Formula	Symmetry	System	Theory	Result
ordered SnS1.5Se0.5	Pm	-	HSE06 hybrid DFT	computed Eg 1.68 eV
ordered Hf0.5Zr0.5SnSe4	-	two-dimensional crystal, +2.4% uniaxial strain along a shortest lattice vector, other dimensions held	DFT-LDA	computed Eg 0.00 eV
ordered Hf0.75Zr0.25O2	P-42m	+1% biaxial strain in the (001) plane, other dimensions held	DFT (PBE)	computed Eg 4.26 eV
tin monoxide (SnO)	R-3m	on the lattice of NiO	SevenNet-0 (machine-learned potential)	highest Γ-point phonon frequency of the simulation cell 1156 1/cm
clinopyroxene magnesium metagermanate	-	+1.2% uniaxial strain along [001]	DFT (PBE)	electron band mass 0.36 m₀
Li2YTe2F	Cmmm	-	PET-MAD-S 1.6 (machine-learned potential)	bulk elastic modulus 43 GPa
NbZn2	Fd-3m	-	r2SCAN+SOC	Hill shear modulus 96.52 GPa; Young's modulus E in the Hill approximation 240.1 GPa; elastic constant C11 292.9 GPa; elastic constant C12 87.72 GPa; elastic constant C44 92.66 GPa; Poisson's ratio νH in the Hill approximation 0.244
MgSc2HfO6	Imm2	-	DFT (PBE)	electron band mass 0.93 m₀